First-principles data

Crystal	Space group	Case	Method	Remark	Result
MoOI$_4$	#87	-	rev-vdW-DF2	-	atomic volume 30.1 A^3/atom
Pd$_6$Bi$_5$AsSb$_2$	#1	two dopants in close proximity	HSE06 hybrid DFT	doubtful: it includes the strain energy of another functional's geometry	pair interaction energy (negative = attractive) -0.431 eV
Ti$_6$Bi$_2$P(10$\bar{1}$0)	#189	6.3 Å thick film	r2SCAN meta-GGA	-	N(E) within ~0.2 eV of E$_F$ 1.153 states/eV per atom
Mg$_3$Pd$_2$Ag$_3$(10$\bar{1}$0)	#189	12.6 Å thick film	HSE06 hybrid DFT	doubtful: it includes the strain energy of another functional's geometry	surface energy σ 1.20 J/m²
SnSi$_2$Ge$_3$	#20	-	r2SCAN meta-GGA	-	Voigt–Reuss–Hill shear modulus 53.13 GPa; Young's modulus (Voigt–Reuss–Hill average) 128.3 GPa; Poisson's ratio (Voigt–Reuss–Hill average) 0.208; Vickers hardness (empirical model) 8.022 GPa; polycrystalline longitudinal sound velocity 5.577 km/s; isotropic aggregate V$_S$ 3.387 km/s
Rb5Au3O2	Pbam	(100) surface, 11.0 Å film	HSE06 hybrid DFT	-	average nearest-neighbour interatomic distance 2.690 Å; film thickness t from the outermost nuclear positions 10.77 Å; minimum interatomic distance 1.951 Å
YScO4	Cm	(010) surface, 3.5 Å film	vdW-DF3-opt1	-	ionization potential 5.01 eV
La$_3$FeC$_3$(001)	#63	13.6 Å thick film	HSE06 hybrid DFT	doubtful	E$_{vac}$ − E$_F$ 2.96 eV
Mo$_3$Zn$_2$N(001)	#213	10.1 Å thick film	r2SCAN+D3(BJ)	-	surface energy σ 3.00 J/m²
Sb6SeTe8	P3m1	I substituting for Te (site 7 of 8), 1 in 32	r2SCAN+D3(BJ)	-	calculated widest DOS gap near the Fermi level E$_F$ 0.338 eV; calculated gap between the highest occupied and lowest unoccupied levels 0.000 eV
BaYBi	#139	-	DFT (PBEsol)	-	atomic volume 36.1 A^3/atom
Fr$_4$Na$_3$AgS$_4$	#12	-	TASK	doubtful	directional harmonic mean hole mass ⟨1/m$_h$*⟩⁻¹ 1.545 m0
FeCo4Ni8	C2/m	(100) surface, 11.7 Å film	DFT (PBEsol)	-	E$_{vac}$ − E$_F$ 4.61 eV
Na2TaNbSe3Te	Cm	-	r2SCAN meta-GGA	doubtful	directional harmonic mean hole mass ⟨1/m$_h$*⟩⁻¹ 0.735 m0
FeGeOSe	#29	atomically thin sheet, layer number N = 1	r2SCAN meta-GGA	not the ground state	electron affinity χ 4.14 eV
KRhF$_6$(11$\bar{2}$0)	#166	3.8 Å thick film	BLYP	-	N(E) within ~0.2 eV of E$_F$ 0.900 states/eV per atom; spin polarization near the Fermi level -99.99 %; maximum local spin moment 1.128 μB